r2SCAN gives YAgSe2 (R-3m, no. 166) a ρ of 6.10 g/cm³, a formation energy with respect to competing phases of 39 meV atom⁻¹ and an atomization energy per atom of 4.41 eV/atom. In the lab, YAgSe2 (orthorhombic, AgErSe2 type, P212121) shows a density of 5.79 g/cm³ (X-ray density).
PBEsol predicts that ReMg4N5 (I4, no. 79) has a magnetization M of 0.0 μ_B/atom.
the learned potential PET-MAD, at its own relaxed structure and not DFT's gives Ag2ThP2 (P-3m1, no. 164) an equilibrium volume predicted by a machine-learned interatomic potential of 21.08 Å3/atom, a MLFF-predicted E_form after MLFF relaxation of -0.794 eV/atom and a ΔE_MLIP vs. competing phases (all phases MLIP-relaxed) of -30 meV atom⁻¹.
r2SCAN+D4 gives PH2Cl (P21, no. 4) a cell volume per atom of 17 Å3/atom.
TASK gives SrZnO2 (Pnma) an excess of the minimum direct energy gap over E_g (DFT, TASK functional) of 0.00 eV.
r2SCAN predicts that ordered Mg0.5Cd0.5Pt (P4/mmm, no. 123) has an E_form of -0.7 eV/atom.
PBE gives HgBaTe (F-43m, no. 216) a magnetization M of 0.0 μ_B/atom.
PBE gives PbAgF6 (P-1, no. 2) a ρ of 5.01 g/cm³, a formation energy with respect to competing phases of -5 meV atom⁻¹ and an atomization energy per atom of 3.14 eV/atom.
r2SCAN+U gives KLiNi2O4 (C2/m) a ρ of 4.72 g/cm³ and a formation energy with respect to competing phases of 41 meV atom⁻¹.
r2SCAN+U gives FeCdF4 (Pmn21, no. 31) a highest magnetic moment on any atom of 3.45 μ_B, a magnetisation μ_0M of 0.00 T and an E(lowest non-FM order) − E(FM) of -8.8 meV per magnetic atom.
PBE predicts that W2Mg3B10 (P6/mmm, no. 191) has a cell volume per atom of 9 Å3/atom.
r2SCAN gives Be2Mn (Fd-3m, no. 227) a bulk modulus K of 107 GPa.
PBE predicts that Al2LaLiB6 (I4/mmm, no. 139) has a shear modulus of 68 GPa and an elastic modulus (E) of 171 GPa.
r2SCAN gives CuMoTi2Zr2 (P4/nmm, no. 129) a calculated electronic band gap of 0.0 eV.
r2SCAN+U gives NiTeO3·H2O (Cc, no. 9) a ρ of 4.39 g/cm³.
r2SCAN+rVV10 gives Mn2BaP2 (I4/mmm, no. 139) a spin polarisation of the current along its most favourable direction of 0.0 %, a largest altermagnetic splitting between spin-up and spin-down bands of 0.00 eV and an average AM spin splitting of 0.000 eV.
HSE06 predicts that TbLiS2 (R-3m, no. 166) (remark: 4f levels left out) has a calculated min. direct gap of 3.76 eV.
PBE gives MoMn (Pm-3m) a highest magnetic moment on any atom of 1.10 μ_B, a magnetisation μ_0M of 0.00 T, a magnitude of the spin polarisation P at the Fermi energy of 0.0 % and an E(lowest non-FM order) − E(FM) of -27 meV per magnetic atom.
optB86b-vdW predicts that KTe2Cl (Cmcm) has a magnetization M of 0.0 μ_B/atom.
r2SCAN+rVV10 gives MnNaAs (P4/nmm, no. 129) a magnetization M of 0.0 μ_B/atom.
r2SCAN gives Rh3RuMn2Ge2 (P4/nmm, no. 129) a highest magnetic moment on any atom of 3.85 μ_B, a magnetisation μ_0M of 0.97 T, a magnitude of the spin polarisation P at the Fermi energy of 83 % and an E(lowest non-FM order) − E(FM) of 15.5 meV per magnetic atom.
r2SCAN predicts that PtPd6Co2 (Cmmm, no. 65) has a highest magnetic moment on any atom of 2.36 μ_B, a magnetisation μ_0M of 0.59 T, a magnitude of the spin polarisation P at the Fermi energy of 59 % and an E(lowest non-FM order) − E(FM) of 17 meV per magnetic atom.
r2SCAN predicts that HfCaS2 (P63/mmc, no. 194) has a calculated electronic band gap of 0.0 eV.
r2SCAN predicts that ScCsO2 (P63/mmc, no. 194) has an E_form of -2.8 eV/atom.